Simulation summary

| crystal | theory | Ta Hirshfeld charge (first product) [e] | distance between the newly bonded Cl and H atoms in the second product [angstrom] | Mayer bond order between the newly bonded Cl and H atoms in the second product | Hirshfeld atomic charge of Cl in the second reaction product [e] |
|---|---|---|---|---|---|
| gas-phase abstraction reaction of Cl atoms with Ta(CH3)3Cl2 to give Ta(CH2)(CH3)2Cl2 and HCl | ωB97X-D3(BJ) | 0.65 | 1.28 | 0.99 | -0.13 |